DFT results

With PBEsol, we obtain for the (0001) surface of RhNi3 (P63/mmc) (8.2 Å film) a specific surface energy of 2.18 J m-2.

Calculations on the (11-20) surface plane of AlB2-type chromium diboride (5.9 Å film) with LDA (remark: doubtful: it includes the strain energy of another functional's geometry) yield a specific surface energy of 3.06 J m-2.

With r2SCAN, we obtain for the (001) surface of Pd2In (Pnma) (12.4 Å film) a specific surface energy of 1.31 J m-2.

Calculations on the (100) surface plane of YSc4AlN6 (No. 12) (4.7 Å film) with LDA (remark: doubtful: it includes the strain energy of another functional's geometry) yield a specific surface energy of 3.33 J m-2.

With HSE06, we obtain for the (11-20) surface plane of Rb2LiRhH6 (No. 164) (8.9 Å film) a specific surface energy of 0.34 J m-2.

Calculations on the (10-10) surface plane of MgNi2In (No. 194) (7.4 Å film) with r2SCAN+rVV10 yield a specific surface energy of 1.97 J m-2.

Calculations on the (11-20) surface plane of Ta3AsP2 (No. 187) (6.6 Å film) with MACE-MPA-0 (machine-learned potential) yield a specific surface energy of 1.93 J m-2.

Calculations on the (11-20) surface of ZnBi2O6 (P-31m) (10.9 Å film) with PBEsol yield a specific surface energy of 0.85 J m-2.

Calculations on the (11-20) surface plane of Co5Pd3 (No. 156) (6.5 Å film) with MEAM (force field) yield a specific surface energy of 1.99 J m-2.

With PBEsol, we obtain for the (001) surface plane of Mn2Co (No. 141) (10.4 Å film) (remark: not the ground state; doubtful: the cells may be in different spin or electronic states, so their differences needn't come from the stated change) a specific surface energy of 3.23 J m-2.

Calculations on the (101) surface plane of Ba3In2O4S2 (No. 139) (4.2 Å film) with HSE06 yield a specific surface energy of 0.71 J m-2.

Calculations on the (001) surface plane of MgRuO4 (No. 13) (12.6 Å film) with optB86b-vdW (remark: doubtful: it includes the strain energy of another functional's geometry) yield a specific surface energy of 1.35 J m-2.

With PET-OMat-S (machine-learned potential), we obtain for the (110) surface plane of KNa2P (No. 225) (12.7 Å film) a specific surface energy of 0.34 J m-2.

With r2SCAN+D3(BJ), we obtain for the (101) surface of Ti5Rh4Pd (P4/mmm) (11.5 Å film) a specific surface energy of 2.72 J m-2.

With HSE06, we obtain for the (100) surface plane of Ti2Pd2Ag (No. 127) (14.8 Å film) (remark: doubtful: it includes the strain energy of another functional's geometry) a specific surface energy of 1.95 J m-2.

Calculations on the (10-11) surface plane of Pt2B (No. 194) (9.8 Å film) with HSE06 (remark: doubtful: it includes the strain energy of another functional's geometry) yield a specific surface energy of 1.11 J m-2.

With LDA, we obtain for the (010) surface of Ca5As4P4 (C2/m) (6.0 Å film) (remark: doubtful: it includes the strain energy of another functional's geometry) a specific surface energy of 0.74 J m-2.

Calculations on the (001) surface of Mg2GaAl2 (P2/m) (13.8 Å film) with HSE06 (remark: doubtful: it includes the strain energy of another functional's geometry) yield a specific surface energy of 0.94 J m-2.

With PBEsol, we obtain for the (001) surface plane of Tl2CdGeS4 (No. 121) (9.7 Å film) a specific surface energy of 0.84 J m-2.

With LDA, we obtain for the (100) surface of Fe3PtNi2 (Cmmm) (5.4 Å film) (remark: doubtful: it includes the strain energy of another functional's geometry) a specific surface energy of 3.10 J m-2.

Calculations on the (100) surface plane of Ca2Al3 (No. 43) (12.7 Å film) with LDA (remark: doubtful: it includes the strain energy of another functional's geometry) yield a specific surface energy of 0.98 J m-2.

Calculations on the (10-10) surface of Sc6ZnBi2 (P-62m) (20.2 Å film) with SevenNet-l3i5 (machine-learned potential) yield a specific surface energy of 0.65 J m-2.

Calculations on the (11-20) surface plane of Ta2NbWC3 (No. 160) (4.6 Å film) with optPBE-vdW (remark: doubtful: it includes the strain energy of another functional's geometry) yield a specific surface energy of 3.16 J m-2.

Calculations on the (100) surface of W2CoPt (I4/mmm) (3.8 Å film) with PBEsol yield a specific surface energy of 3.05 J m-2.